Calculations on strontium zinc tantalate (P-3m1) with HSE06 yield a calculated electronic band gap of 4.97 eV.

In the lab, MnGe (B20, P213) shows a saturation moment per atom of 0.95 μB (in a saturating field, 5 K, approximate; field-induced technical saturation above about 13 T, helimagnet, magnetization curves). With HSE06, we obtain for manganese monogermanide (P6/mmm) a magnetic moment of 1.38 μB per atom.

With r2SCAN, we obtain for Hf2MoZn2 (Cmmm) an a of 3.658 angstrom, a lattice parameter b of 14.36 angstrom, a c lattice constant of 3.368 angstrom, a crystal density of 10.95 g cm⁻³, an average nearest-neighbor distance of 2.640 angstrom and a minimum interatomic distance of 2.379 angstrom.

Calculations on a substitutional Pb impurity at the Sn site in MgMnSn (P4/nmm) (site fraction 1/8) with PBEsol+DMFT yield a maximum PM-phase persistent d-shell moment of 3.498 μ_B and a largest instantaneous d-electron local moment of 3.639 μ_B.

Calculations on HfTiTa2Si2 (Fmm2) with PBEsol yield an electronic DOS in a window of about ±0.4 eV centered on the Fermi energy of 0.533 states/eV per atom and an energy relative to the composition-weighted average of TiTaSi and HfTaSi in their I4/mmm forms of 11.95 meV per atom.

Calculations on the BaCuBi (110) surface (I41md) (5.0 Å thick) with r2SCAN yield a calculated minimum direct energy gap of 0.529 eV.

With PET-MAD-S 1.6 (machine-learned potential), we obtain for Ru2CuAl3 (P4/mmm) an average volume per atom of 13.1 Å³ per atom.

With r2SCAN, we obtain for the TiNbAlN (11-20) surface (P-6m2) (6.0 Å thick) an average nearest-neighbor distance of 2.193 angstrom, a slab thickness between the outermost nuclei of 4.463 angstrom and a minimum interatomic distance of 1.923 angstrom.

Calculations on a (001)-oriented surface of spodumene (LiAlSi2O6) (4.9 Å thick) with r2SCAN yield an E_vac − E_VBM of 6.52 eV.

Calculations on the neutral Ca vacancy in CaFe2SiP (I4mm) (25-atom host supercell) with PBEsol+DMFT (remark: doubtful: the result may owe much to the strain of another method's geometry) yield a maximum PM-phase persistent d-shell moment of 0.869 μ_B and a largest instantaneous d-electron local moment of 1.911 μ_B.

With vdW-DF-cx, we obtain for Mg4La2IrCu (Amm2) an electronic DOS in a window of about ±0.4 eV centered on the Fermi energy of 0.611 states/eV per atom.

Calculations on CdZn3Se4 (I-42m) with LDA yield a heat of formation of -0.63 eV atom⁻¹.

Calculations on PdF4 (Cmce) with PBEsol+DMFT yield a maximum PM-phase persistent d-shell moment of 0.000 μ_B and a largest instantaneous d-electron local moment of 1.031 μ_B.

With OFR2, we obtain for Ta5CN4 (P-6m2) an electronic DOS in a window of about ±0.4 eV centered on the Fermi energy of 0.318 states/eV per atom.

With r2SCAN, we obtain for a substitutional As impurity at the Te site (site 6 of 6) in Cd2ZnTe3 (P1) (site fraction 1/12) an a of 4.475 angstrom, a lattice parameter b of 7.843 angstrom, a c lattice constant of 11.90 angstrom, a mean dopant–neighbour distance over the 4 closest atoms of 2.552 angstrom and a change in average atomic volume of -2.167 %.

With rVV10, we obtain for the neutral W vacancy (site 1 of 3) in W2Se3Te (P-6m2) (36-atom host supercell) (remark: doubtful) a total spin magnetic moment of the cell of 0.257 μ_B and a maximum atom-resolved spin moment of 0.057 μ_B.

Calculations on the Ti4Pd (101) surface (I4/mmm) (9.1 Å thick) with PBEsol yield an electronic DOS in a window of about ±0.2 eV centered on the Fermi energy of 1.471 states/eV per atom.

With PBEsol, we obtain for the (100) surface of Cs2PtF4Cl2 (I4/mmm) (10.4 Å film) an E_vac − E_CBM of 4.69 eV.

With HLE16, we obtain for Ir2As2TeSe (P21) a mh* (harmonic average over directions) of 0.383 m_0 and a 50th-percentile optical transition energy of 2.825 eV.

With r²SCAN+D3(BJ)-ATM, we obtain for a substitutional Mg impurity at the Li site (site 1 of 2) in Li3IrO4 (P-1) (site fraction 1/18) (remark: doubtful) a total spin magnetic moment of the cell of 0.347 μ_B and a maximum atom-resolved spin moment of 0.877 μ_B.

With r2SCAN, we obtain for the TaFe2Pt (100) surface (I-4m2) (3.7 Å thick) (remark: doubtful: it includes the strain energy of another functional's geometry) a γ_surf of 2.66 J m-2.

Calculations on a sheet of GaAlS3 (Cmc21) (1 layer) with rVV10 yield an electron effective mass m* of 0.37 m_0.

With r²SCAN+D3(BJ), we obtain for a substitutional Sb impurity at the S site in sulfur trioxide (P21/c) (dopant: Sb, 25%) (remark: doubtful) an a of 5.901 angstrom and a c lattice constant of 9.100 angstrom.

Calculations on the Cd2ZnS3 (010) surface (Pmn21) (12.1 Å thick) with HSE06 yield an average nearest-neighbor distance of 2.416 angstrom, a slab thickness between the outermost nuclei of 10.45 angstrom and a minimum interatomic distance of 2.356 angstrom.